First-principles data

Calculations on the reaction F* + aniline → NHPh* + HF on fluorine-functionalized amorphous SiO2 at a coverage of 4.1 F/nm² (at a gas pressure of 10 Pa, in a 1.45 nm² simulation cell) with transition-state theory on rev-vdW-DF2//r2SCAN+rVV10 (remark: not checked against measurements; one patch of a glass that a learned potential made; the slab has a lower form) yield a Arrhenius activation energy of desorption of the gaseous product (250 °C) of 0.24 eV and a log10 of the rate constant of desorption of the gaseous product in s⁻¹ (250 °C) of 12.8.